A neutral rhodium vacancy defect (next to 1 Al and 11 Rh) in Rh8Al (space group I4/mmm) (27-atom supercell) was studied in DFT-PBEsol, where its electronic density of states near the Fermi level (within about 0.4 eV) equals 1.409 states/eV per atom.
A neutral sulfur vacancy defect (site 5 of 5) in Pt5S5Se4Te (space group P3m1) (45-atom supercell) was studied in r2SCAN+D3(BJ), where its electronic density of states near the Fermi level (within about 0.4 eV) equals 0.250 states/eV per atom.
Within HSE03, NbRu2Zn (space group Immm) is found to have an electronic density of states near the Fermi level (within about 0.4 eV) of 0.652 states/eV per atom.
Ti2Ni (space group Fd-3m) was studied in HSE12, where its electronic density of states near the Fermi level (within about 0.4 eV) equals 0.227 states/eV per atom.
Neutral rhodium on the ruthenium site in RuRh2Pt (space group I-4m2) (32-atom supercell) was studied in DFT-PBEsol, where its electronic density of states near the Fermi level (within about 0.4 eV) equals 1.242 states/eV per atom.
Within vdW-DF2, a tin substitutional on gallium (14-fold site) in Rh2NiGa3 (space group P4/mmm) (site fraction 1/12) is found to have an electronic density of states near the Fermi level (within about 0.4 eV) of 0.467 states/eV per atom.
Mg2CuPt11Ga2 (space group Cm) (far pair) was studied in DFT-PBEsol, where its electronic density of states near the Fermi level (within about 0.4 eV) equals 0.641 states/eV per atom and its binding energy Eb of the defect pair (negative for attraction) equals -0.241 eV.
Within DFT-PBEsol, a bromine substitutional on tellurium in La3Te2S (space group P-3m1) (site fraction 1/8) is found to have an electronic density of states near the Fermi level (within about 0.4 eV) of 0.653 states/eV per atom.
Within DFT-PBEsol, a neutral Sr vacancy in Sr2Rh4Sn3Bi (space group P-4m2) (30-atom cell) is found to have an electronic density of states near the Fermi level (within about 0.4 eV) of 0.571 states/eV per atom.
Within DFT (r2SCAN), a niobium substitutional on zirconium (8-fold site) in Zr5Ge4 (space group P6_3/mcm) (site fraction 1/20) is found to have an electronic density of states near the Fermi level (within about 0.4 eV) of 0.434 states/eV per atom.
Nb2In (space group I4/mmm) was studied in hybrid DFT (HSE06), where its electronic density of states near the Fermi level (within about 0.4 eV) equals 0.580 states/eV per atom.
Neutral gallium on the selenium site in Cr2GaSe4 (space group Fd-3m) (28-atom supercell) was studied in DFT-PBEsol, where its electronic density of states near the Fermi level (within about 0.4 eV) equals 0.408 states/eV per atom, its spin polarisation of the electronic states near the Fermi level equals 16.08 %, its net magnetic moment of the simulation cell (spin only) equals 25.86 μB and its largest local magnetic moment (spin contribution) equals 3.107 μB.
Within DFT (r2SCAN), a tungsten substitutional on cobalt in Co2AlSi2 (space group P-3m1) (site fraction 1/12) is found to have an electronic density of states near the Fermi level (within about 0.4 eV) of 0.382 states/eV per atom.
Within DFT (r2SCAN), a neutral Sr vacancy in Ba3SrAu4 (space group Im-3m) (32-atom cell) is found to have an electronic density of states near the Fermi level (within about 0.4 eV) of 0.699 states/eV per atom.
Within DFT (LDA), a gallium substitutional on zinc (6-fold site) in CaZn2 (space group P6_3/mmc) (site fraction 1/24) is found to have an electronic density of states near the Fermi level (within about 0.4 eV) of 0.452 states/eV per atom.
Within hybrid DFT (HSE06), a copper substitutional on gold in SrAu3Ag2 (space group P6/mmm) (site fraction 1/18) is found to have an electronic density of states near the Fermi level (within about 0.4 eV) of 0.336 states/eV per atom.
A neutral germanium vacancy defect in BaMg2AgGe (space group I4mm) (25-atom supercell) was studied in r2SCAN-L, where its electronic density of states near the Fermi level (within about 0.4 eV) equals 0.476 states/eV per atom.
A tungsten substitutional on niobium in V3TaNb2C6 (space group P-1) (site fraction 1/4) was studied in EV93, where its electronic density of states near the Fermi level (within about 0.4 eV) equals 0.441 states/eV per atom.
Within TPSS, Mg2Cu3Ga (space group P6_3/mmc) is found to have an electronic density of states near the Fermi level (within about 0.4 eV) of 0.276 states/eV per atom.
Within hybrid DFT (HSE06), Pt3Ni3Ge4 (space group Amm2) is found to have an electronic density of states near the Fermi level (within about 0.4 eV) of 0.300 states/eV per atom.
A neutral silicon vacancy defect in TaMn2Si (space group Fm-3m) (32-atom supercell) was studied in hybrid DFT (HSE06), where its electronic density of states near the Fermi level (within about 0.4 eV) equals 0.306 states/eV per atom, its spin polarisation of the electronic states near the Fermi level equals -23.77 %, its net magnetic moment of the simulation cell (spin only) equals 17.65 μB and its largest local magnetic moment (spin contribution) equals 3.045 μB.
Within DFT-PBEsol, a neutral Ga-on-Sb antisite (4-fold site) in Ba2Pd4GaSb3 (space group P-4m2) (30-atom cell) is found to have an electronic density of states near the Fermi level (within about 0.4 eV) of 0.554 states/eV per atom.
A palladium substitutional on silver (site 2 of 5) in SrLaAg10 (space group Pmmm) (site fraction 1/20) was studied in DFT (r2SCAN), where its electronic density of states near the Fermi level (within about 0.4 eV) equals 0.462 states/eV per atom.
Within DFT-PBEsol, YRhGa (space group Pnma) is found to have an electronic density of states near the Fermi level (within about 0.4 eV) of 0.597 states/eV per atom.
Within GFN1-xTB (tight binding), SnGe13 (space group P1) is found to have an electronic density of states near the Fermi level (within about 0.4 eV) of 0.067 states/eV per atom.
A neutral Al vacancy (next to 9 Al and 3 Ga) in Ga2Al3 (space group R-3m) (65-atom cell) was studied in hybrid DFT (HSE06), where its electronic density of states near the Fermi level (within about 0.4 eV) equals 0.336 states/eV per atom.
Ti6Fe2CoIr3 (space group I4mm) was studied in DFT-PBEsol, where its electronic density of states near the Fermi level (within about 0.4 eV) equals 0.894 states/eV per atom, its spin polarisation of the electronic states near the Fermi level equals -0.54 %, its largest local magnetic moment (spin contribution) equals 0.784 μB and its enthalpy of mixing ΔH_mix from the P4/mmm end members Ti3FeIr2 and Ti3FeCo2 equals 0.781 meV atom⁻¹.
A gold substitutional on copper (site 4 of 4) in Mo3Cu4Al4 (space group Cm) (site fraction 1/12) was studied in r2SCAN+rVV10, where its electronic density of states near the Fermi level (within about 0.4 eV) equals 0.488 states/eV per atom.
Ti2Ir13Rh (space group Amm2) (distant pair) was studied in optB88-vdW, where its electronic density of states near the Fermi level (within about 0.4 eV) equals 0.783 states/eV per atom.
BaRuPF (space group P4/nmm) was studied in optB88-vdW (remark: doubtful), where its electronic density of states near the Fermi level (within about 0.4 eV) equals 0.300 states/eV per atom.
Within DFT-PBEsol, neutral aluminum on the iron site in FeAlGe (space group I4mm) (27-atom supercell) is found to have an electronic density of states near the Fermi level (within about 0.4 eV) of 0.445 states/eV per atom, a spin polarisation of the electronic states near the Fermi level of -9.39 %, a net magnetic moment of the simulation cell (spin only) of 8.92 μB and a largest local magnetic moment (spin contribution) of 1.223 μB.
Within DFT (LDA), A15 Nb3Al (space group Pm-3n) is found to have an electronic density of states near the Fermi level (within about 0.4 eV) of 1.240 states/eV per atom.